Compound	Symmetry	Method	Result
Ca4Mg3Hg	Im-3m	r²SCAN	solar absorptance of a flat surface 32 %; localized surface plasmon resonance quality factor −ε_1/ε_2 at 555 nm 0.38; reflectivity R(λ = 555 nm) 53 %; visible light transmission (VLT) at 10 nm film thickness 35 %; 555 nm reflectivity contrast between light polarizations 0 points
Li2PtAl	No. 216	r²SCAN	solar absorptance of a flat surface 20 %; localized surface plasmon resonance quality factor −ε_1/ε_2 at 633 nm 2.46; reflectivity R(λ = 633 nm) 84 %; visible light transmission (VLT) at 10 nm film thickness 42 %
Pd6HgTe2	No. 107	r²SCAN	solar absorptance of a flat surface 37 %; localized surface plasmon resonance quality factor −ε_1/ε_2 at 800 nm 0.19; reflectivity R(λ = 800 nm) 64 %; visible light transmission (VLT) at 10 nm film thickness 25 %
HfMoSi	P-62m	r²SCAN	solar absorptance of a flat surface 49 %; localized surface plasmon resonance quality factor −ε_1/ε_2 at 633 nm 0.00; reflectivity R(λ = 633 nm) 48 %